DFT results

Al (Fm-3m), randomly placed Sn atoms on Al sites, 5.8 per 100 lattice sites / PBEsol / d_min(Sn–Sn): 3.06 angstrom / shortest Sn–Al distance: 2.84 angstrom / d_min(Al–Al): 2.73 angstrom
CuAl2 (I4/mcm), randomly placed Sn atoms on Al sites, 24.8 per 100 lattice sites, or 37% of the Al sites / PBEsol / d_min(Sn–Sn): 2.86 angstrom / shortest Sn–Cu distance: 2.57 angstrom / shortest Sn–Al distance: 2.74 angstrom / d_min(Cu–Cu): 2.46 angstrom / shortest Cu–Al distance: 2.49 angstrom / d_min(Al–Al): 2.67 angstrom